DFT results

formula & space group & functional & structural energy difference relative to the P$\bar{3}$m1 form [meV atom⁻¹] \\
\hline
La2O3 & R-3 & PET-MAD-S 1.6 (machine-learned potential) & 102.4 \\
Hf$_{2}$N (dihafnium nitride) & #166 & RPA@r2SCAN & 95.24 \\